DFT results

Calculations on cubic LaNi2(110) on top of perovskite GdGaO3(100) with r2SCAN+rVV10 yield a shortest distance across of 1.93 Å and an interface dipole of -1.62 eV.

With r2SCAN+rVV10, we obtain for P4mm BaTiO3(100) on I-42d MgGeP2(001) a shortest distance across of 1.71 Å.

Calculations on Fd-3m C(111) on P-3m1 CaZn2P2(0001) with r2SCAN+rVV10 yield a shortest distance across of 2.00 Å.

With r2SCAN+rVV10, we obtain for orthorhombic YGe(010) on top of orthorhombic SrCaGe(001) a shortest distance across of 2.67 Å and an interface dipole of 2.22 eV.

With r2SCAN+rVV10, we obtain for P6/mmm ThNi2(10-10) on P42/mnm ZnSb2O6(101) a shortest distance across of 1.96 Å and an interface dipole of -2.47 eV.

With r2SCAN+rVV10, we obtain for tetragonal Ti5Te4(110) on top of orthorhombic SnS(100) a shortest distance across of 2.62 Å and an interface dipole of 0.15 eV.

Calculations on hexagonal Ti5Si3(10-11) on top of trigonal Si3N4(10-10) with r2SCAN+rVV10 yield a shortest distance across of 1.94 Å and an interface dipole of -0.61 eV.

With r2SCAN+rVV10, we obtain for fcc Al(111) on top of hexagonal ZnS(0001)A [4H polytype] a shortest distance across of 2.28 Å and an interface dipole of -0.81 eV.